Calculated properties

Within HSE06-D3(BJ) on r²SCAN+rVV10 geometries, one HF molecule on suspended monolayer hexagonal BN with a 13-atom hole of the three rings around one B whose 9 rim atoms are each passivated by one H (at the transition state for passing through) is found to have a calculated gap between the filled and empty levels at Γ (in a periodic sheet of 92 atoms) of 5.56 eV.